Simulation summary

GFN1-xTB (tight binding) gives SnGeSi4 (P3m1) (+1.5% uniaxial strain along [1-100], other dimensions held) a strain energy of 1.851 meV per atom and a uniaxial stress (tension positive) of 1.669 GPa. GFN1-xTB (tight binding) predicts that tetragonal In2PAs (I-42d) ((100) biaxial strain, ε = +1.6%) has a strain energy of 2.581 meV per atom and an average in-plane stress (tensile positive) of 0.947 GPa. PET-OMat-S+D3(BJ) (machine-learned potential) predicts that MoSeTe (P-6m2) (+2% biaxial strain in the (0001) plane) has a strain energy of 9.382 meV per atom and an average in-plane stress (tensile positive) of 3.462 GPa. MACE-MPA-0 (machine-learned potential) gives a 2D sheet of WMoSe4 (+2.25% in-plane uniaxial strain perpendicular to the shortest lattice vector, other dimensions fixed) a strain energy of 5.590 meV per atom and a 2D uniaxial stress σ (positive in tension) of 2.441 N/m. MACE-MPA-0 (machine-learned potential) gives ZrHf3O8 (Cmmm) (+3.6% shear strain between [001] and [100]) a strain energy of 5.485 meV per atom and a τ of 3.785 GPa. rigid-ion Morse (force field) predicts that trigonal MgZnO2 (P3m1) (strained +1.5% in shear between [1-100] and [11-20]) has a strain energy of 0.268 meV per atom and a τ of 0.485 GPa. PBEsol gives monoclinic IrCoGeSi (P21) (ε_[001] = +2%, uniaxial) a strain energy of 1.290 meV per atom and a uniaxial stress (tension positive) of 1.617 GPa. PBE gives triclinic cesium strontium chloride (P1) (strained +1.5% in shear between [100] and [010]) a strain energy of 0.167 meV per atom and a τ of 0.092 GPa.